formula	space group	case	functional	result
C	Fd-3m	W on C's site, charge -1, spin 1/2, about D2d symmetry, nucleus: C with 3 C at 1.50 Å and 1 W at 1.86 Å, 1.86 Å from the atom with the most spin, mean of 4 alike	PBEsol on HSE06 geometries	¹³C isotropic hyperfine parameter a_iso -10.7 MHz; dipolar part of the ¹³C hyperfine interaction, (A∥ − A_iso)/2 0.72 MHz; spin density integrated over the atom's Voronoi cell 0.029 electrons
4H-silicon carbide	-	Pd substitutional on Si (Pd_Si), 4H polytype, charge -1, spin 3/2, on the hexagonal site of Si, about C3v symmetry, nucleus: C with 4 Si at 1.88 to 1.89 Å, 4.77 Å from the atom with the most spin, mean of 3 alike	HSE	¹³C isotropic hyperfine parameter a_iso 5.35 MHz; dipolar part of the ¹³C hyperfine interaction, (A∥ − A_iso)/2 0.94 MHz; spin density integrated over the atom's Voronoi cell 0.025 electrons; spin-up minus spin-down s occupation in the atom's PAW sphere 0.003 electrons; net p-electron spin within the atom's projector augmented-wave sphere 0.013 electrons